DFT results

We ran DFT-r2SCAN on the recoil ejection of I from the surface of H-terminated Si(100)-(2×1) (initially one H per dimer atom) with 0.8 H atoms per nm² replaced by I (kick along the outward normal to the I atom, which has 1 I-Si bond to the surface and is outermost, 1.18 nm² cell at 0 K) and found that its iodine–silicon bond length to the surface before the kick is 2.48 Å and its pre-kick Bader charge of the kicked I is -0.53 e.